[r²SCAN with HSE06 band edges] tetragonal ordered Cd0.2Zn0.8Se in I-4m2, tetragonal, indium-on-cadmium substitution: transition level above valence band (+1/0) = 2.09 eV, transition level below conduction band (+1/0) = 0.02 eV
[r²SCAN+rVV10 with HSE06 band edges] trigonal SrRa2Se3 in P-3m1, trigonal, nitrogen-on-selenium substitution, site 1b, x/a = 0, y/b = 0, z/c = 0.5: transition level above valence band (0/-1) = 1.86 eV, transition level below conduction band (0/-1) = 1.10 eV
[HSE06] orthorhombic TlHCO2 (thallium formate) in Pnna, orthorhombic, hydrogen vacancy defect: transition level above valence band (+1/0) = 2.79 eV, transition level below conduction band (+1/0) = 1.62 eV, transition level above valence band (0/-1) = 3.19 eV, transition level below conduction band (0/-1) = 1.22 eV
[DD-RSH-CAM] triclinic SrSi7P10 in P1, triclinic, silicon self-interstitial (remark: further charges may be stable): transition level above valence band (+2/+1) = 1.28 eV, transition level below conduction band (+2/+1) = 0.08 eV, transition level above valence band (+1/0) = 1.34 eV, transition level below conduction band (+1/0) = 0.02 eV